First-principles data

Calculations on the band of the bend of OH bonded to Si (the lower in wavenumber of 2 such; one mode per cell) at the reacting site after the step O-HfI3* + H2S → O-HfI2(SH)* + HI (earlier: HfI4 binds at O-H and loses I as HI) on α-cristobalite SiO2(101) with a single-silanol density of 4.9 nm⁻² (slab model with a cell area of 1.6 nm²) with DFT-PBEsol (remark: not checked against measurements; the product may have lower forms) yield a per-cell infrared absorption intensity for light polarized normal to the surface of 76 km/mol.